First-principles data

[r2SCAN with a full core hole] melt-quenched amorphous InGaZnO4 (quench rate 270 K/ps), O atom (neighbours Zn at 1.99 Å (which has 4 O), In at 2.13 Å (5 O), In at 2.29 Å (5 O), In at 2.37 Å (6 O)), pristine structure from quench run 3, 1 eV line broadening, absolute energy scale set by the measured peak of ZnO (remark: such values missed their lab check; a learned potential made the glass): O K-edge absorption threshold (taken at a cross-section of 0.25 Mb) = 531.41 eV, center of mass of the O K-edge XAS spectrum between 528 and 548 eV = 537.97 eV, photon energy of the 1st of 4 absorption maxima at the oxygen K edge = 533.1 eV, O K-edge absorption peak energy (2nd of 4 peaks) = 535.9 eV, energy position of peak 3 of 4 in the O K-edge absorption spectrum = 538.0 eV, E_peak (O K-edge XAS, peak 4 of 4) = 544.6 eV
[r2SCAN with half a core hole] amorphous In-Ga-Zn-O (In:Ga:Zn = 2:2:1), O atom (of a hydroxyl; neighbours In at 2.22 Å (which has 5 O), In at 2.28 Å (6 O), In at 2.42 Å (5 O); H at 0.973 Å; 0.97 Å from the defect) at interstitial H (charge +1; as a hydroxyl; nearest metals In at 2.6 Å, In at 2.8 Å, In at 2.9 Å, In at 3.0 Å and Ga at 3.1 Å), broadening = 1 eV, energy calibrated to expt. ZnO peak (remark: such values missed their lab check; a learned potential made the glass): O K-edge absorption threshold (taken at a cross-section of 0.25 Mb) = 532.92 eV, center of mass of the O K-edge XAS spectrum between 528 and 548 eV = 539.63 eV, photon energy of the 1st of 3 absorption maxima at the oxygen K edge = 534.4 eV, O K-edge absorption peak energy (2nd of 3 peaks) = 538.3 eV, energy position of peak 3 of 3 in the O K-edge absorption spectrum = 544.5 eV
[r2SCAN with a full core hole] In-Ga-O in the amorphous phase (In:Ga at. ratio 3:1), O atom (neighbours In at 2.14 Å (which has 6 O), In at 2.20 Å (5 O), In at 2.23 Å (5 O), In at 2.31 Å (5 O)), pristine structure from quench run 3, 1 eV line broadening, absolute energy scale set by the measured peak of ZnO (remark: such values missed their lab check; a learned potential made the glass): O K-edge absorption threshold (taken at a cross-section of 0.25 Mb) = 531.40 eV, center of mass of the O K-edge XAS spectrum between 528 and 548 eV = 538.07 eV, photon energy of the 1st of 4 absorption maxima at the oxygen K edge = 532.9 eV, O K-edge absorption peak energy (2nd of 4 peaks) = 538.6 eV, energy position of peak 3 of 4 in the O K-edge absorption spectrum = 541.2 eV, E_peak (O K-edge XAS, peak 4 of 4) = 544.5 eV
[r2SCAN with half a core hole] amorphous In-Ga-Zn oxide (In:Ga:Zn = 4:2:3), O atom (neighbours Zn at 1.95 Å (which has 5 O), In at 2.04 Å (5 O), In at 2.12 Å (6 O); 2.78 Å from the defect) at an O vacancy (charge 0; the missing O was bonded to 4 In; nearest metals In at 2.2 Å, In at 2.2 Å, In at 2.4 Å, In at 2.4 Å and In at 3.1 Å), 1 eV broadening, energy scale calibrated to ZnO's measured peak (remark: such values missed their lab check; a learned potential made the glass): O K-edge absorption threshold (taken at a cross-section of 0.25 Mb) = 530.58 eV, center of mass of the O K-edge XAS spectrum between 528 and 548 eV = 538.58 eV, photon energy of the 1st of 4 absorption maxima at the oxygen K edge = 533.5 eV, O K-edge absorption peak energy (2nd of 4 peaks) = 536.3 eV, energy position of peak 3 of 4 in the O K-edge absorption spectrum = 538.8 eV, E_peak (O K-edge XAS, peak 4 of 4) = 543.0 eV